{"formula": "monoclinic Pb₃Se₂O₆I₂", "sg": "C2/c", "xc": "r2SCAN meta-GGA", "frequency ω of the strongest infrared-active mode [1/cm]": 604, "absolute infrared intensity of the most intense band [km/mol]": 1311, "ΣI_IR [km/mol]": 7315, "highest polar longitudinal optical phonon frequency [1/cm]": 825}
{"formula": "KSi", "sg": "I41/acd", "xc": "r2SCAN meta-GGA", "frequency ω of the strongest infrared-active mode [1/cm]": 126, "absolute infrared intensity of the most intense band [km/mol]": 65.9, "ΣI_IR [km/mol]": 251, "highest polar longitudinal optical phonon frequency [1/cm]": 367}
{"formula": "monoclinic lanthanum disilicate", "sg": "P2₁/c", "xc": "r2SCAN meta-GGA", "frequency ω of the strongest infrared-active mode [1/cm]": 896, "absolute infrared intensity of the most intense band [km/mol]": 2192, "ΣI_IR [km/mol]": 9886, "highest polar longitudinal optical phonon frequency [1/cm]": 1082}
{"formula": "trigonal dicesium hexachloroplutonate", "sg": "P-3m1", "xc": "r²SCAN+rVV10 and HSE06", "frequency ω of the strongest infrared-active mode [1/cm]": 261, "absolute infrared intensity of the most intense band [km/mol]": 562, "ΣI_IR [km/mol]": 1048, "highest polar longitudinal optical phonon frequency [1/cm]": 294}
{"formula": "monoclinic AgC₅O₃NH₄S", "sg": "C2", "xc": "r²SCAN+rVV10 and r²SCAN", "frequency ω of the strongest infrared-active mode [1/cm]": 1179, "absolute infrared intensity of the most intense band [km/mol]": 660, "ΣI_IR [km/mol]": 2913, "highest polar longitudinal optical phonon frequency [1/cm]": 3214}
{"formula": "monoclinic LiK₂BO₃", "sg": "C2", "xc": "r2SCAN meta-GGA", "frequency ω of the strongest infrared-active mode [1/cm]": 1148, "absolute infrared intensity of the most intense band [km/mol]": 673, "ΣI_IR [km/mol]": 3356, "highest polar longitudinal optical phonon frequency [1/cm]": 1335}
{"formula": "hexagonal lithium borocarbide", "sg": "P6₃/mmc", "xc": "r2SCAN meta-GGA", "frequency ω of the strongest infrared-active mode [1/cm]": 1175, "absolute infrared intensity of the most intense band [km/mol]": 2492, "ΣI_IR [km/mol]": 3299, "highest polar longitudinal optical phonon frequency [1/cm]": 1277}
{"formula": "trigonal CuBaTeO₆", "sg": "P312", "xc": "r²SCAN and HSE06", "frequency ω of the strongest infrared-active mode [1/cm]": 477, "absolute infrared intensity of the most intense band [km/mol]": 2423, "ΣI_IR [km/mol]": 4517, "highest polar longitudinal optical phonon frequency [1/cm]": 686}